First-principles data

With PBEsol, we obtain for SrLa2P2Cl2 (space group Cc) (+1% biaxial strain in the (001) plane) a cell volume per atom of 25.9 Å³ per atom.

With LDA, we obtain for CaZrC4 (space group P2/m) (P-1 order with 67% unlike pairs) (remark: doubtful: it includes the strain energy of another functional's geometry) an E_f of 0.11 eV/atom.